Simulation summary

We ran DFT-r2SCAN on the (11-20) face of PbSn2Si [R3m] (4.5 Å thick) and found that its surface energy is 0.6 J/m².